DFT results

We ran PBE on Mn3ZnN (Pm-3m) and found that its D_calc is 7.22 g/cm^3, its E_hull (compound itself excluded from the hull) is -24 meV/atom, its atomisation energy per atom is 3.83 eV/atom and its DOS(EF) is 0.57 per eV per atom. We ran HSEsol on KNbS2 (P-6m2) and found that its magnetization M is 0.00 μB per atom. When CaCuBi (P63/mmc) is calculated with PBE, the formation enthalpy is -0.48 eV/atom. When Mn2Mo3O8 (R3m) is calculated with r2SCAN+U, the formation enthalpy is -1.87 eV/atom. We ran r2SCAN on Mn9Be4Ga3 (P4/mmm) and found that its formation enthalpy is -0.12 eV/atom. We ran r2SCAN on Hg3S2Cl2 (F222) and found that its clamped-ion permittivity ε∞ computed with the r2SCAN functional is 4.42. When Ba2BeAs2 (Pnnm) is calculated with HSE06, the computed smallest direct gap is 1.36 eV. We ran a test of r2SCAN+U+rVV10's magnetic order (no splitting calculated) on CdNi2O4 (I41/amd) and found that its HSE06-calculated average altermagnetic (AM) splitting of opposite-spin bands is 0.000 eV. When VF2 (vanadium(II) fluoride) (P42/mnm) is calculated with r2SCAN+U+rVV10, the formation enthalpy is -3.00 eV/atom. We ran PBE on Mo5Ni4As4 (I4/m) (spin polarization neglected) and found that its D_calc is 9.28 g/cm^3, its atomisation energy per atom is 4.96 eV/atom and its DOS(EF) is 0.86 per eV per atom. We ran r2SCAN on Na2PbSn (Fm-3m) and found that its atomic volume is 26.5 Å^3/atom. We ran r2SCAN on BaMn2SbAs (I4mm) and found that its D_calc is 5.74 g/cm^3, its E_hull (compound itself excluded from the hull) is 13 meV/atom and its atomisation energy per atom is 3.64 eV/atom. We ran G0W0 with spin-orbit coupling on ZrSnF6 (Fm-3m) and found that its computed band-gap energy is 7.53 eV. We ran r2SCAN+U on Ni3I2O12 (P-3) and found that its largest atomic magnetic moment is 1.72 μB, its net magnetization is 0.00 T and its min(E_non-FM) − EFM is -1 meV per magnetic atom. When Li2ZnSiO4 (Pmn21) is calculated with r2SCAN, the D_calc is 3.54 g/cm^3, the E_hull (compound itself excluded from the hull) is -36 meV/atom and the atomisation energy per atom is 5.08 eV/atom. When NiPd (Fd-3m) is calculated with r2SCAN, the magnetization M is 0.57 μB per atom.